First-principles data

Within MN15, Bi2 La1 Lu1 O2 S4 [Imma, #74] (remark: doubtful: it includes the strain energy of another functional's geometry) is found to have an energy of mixing from LuOBiS2 and LaOBiS2 in the P4/nmm structure of 3.762 meV/atom.

Within HSE06+D3(BJ), Bi4 La3 Lu1 O4 S8 [I4mm, #107] (remark: doubtful: it includes the strain energy of another functional's geometry) is found to have an energy of mixing from LuOBiS2 and LaOBiS2 in the P4/nmm structure of 5.783 meV/atom.